Calculated properties

Compound; System; Method; Remark; log K value for the reaction at 25 °C
the aqueous equilibrium [TaO(OH)3(H2O)2] + H2NSO3⁻ + H⁺ ⇌ [Ta(H2NSO3)(OH)4(H2O)] + H2O; ligand, in any protonation state: sulfamate; PBE0-D3(BJ)/SMD//B3LYP-D4 with 12 explicit outer waters; not checked against measurements, and ωB97M-V/SMD's mean absolute error on binding constants is 1.8 log units; 0.5
aqueous ligand substitution [AsO₂(OH)₂]⁻ + H₂O₂ → [AsO₂(HO₂)(OH)]⁻ + H₂O; ligand, in any protonation state: peroxide; r2SCAN-D4/SMD//B3LYP-D4 with 12 explicit outer waters; not checked against measurements, and ωB97M-V/SMD's mean absolute error on binding constants is 1.8 log units; -2.9
the aqueous equilibrium [Hf(OH)4(H2O)2] + NH2OH ⇌ [Hf(NH2O)(OH)3(H2O)2] + H2O; ligand, in any protonation state: hydroxylamine; PBE0-D3(BJ)/SMD//B3LYP-D4 with 12 explicit outer waters; not checked against measurements, and ωB97M-V/SMD's mean absolute error on binding constants is 1.8 log units; 6.0
reaction [HfF₅(OH)]²⁻ + HF ⇌ [HfF₆]²⁻ + H₂O in aqueous solution; -; r2SCAN-D4/SMD//B3LYP-D4 with 12 explicit outer waters; not checked against measurements, and ωB97M-V/SMD's mean absolute error on binding constants is 1.8 log units; 5.5